First-principles data

Formula & Space group & Case & Theory & Remark & ²⁷Al quadrupolar coupling constant [MHz] \\
\hline
indium gallium zinc oxide & P2/m & V$_\text{Ga}$-Al$_\text{Ga}$ pair, Ga and Zn ordered in rows, charge -2, spin 1/2, about Cs symmetry, nucleus: Al with 5 O at 1.81 to 1.91 Å, part of the defect, 1.83 Å from the atom with the most spin & DD-PBE0 on HSE06 geometries & the sign means little, as η is near 1 & 6.49 \\